{"compound": "RuIrNi3Al5", "space_group": "Cm", "method": "hybrid DFT (HSE06)", "density of states within about 0.2 eV of the Fermi energy [states/eV per atom]": 0.339}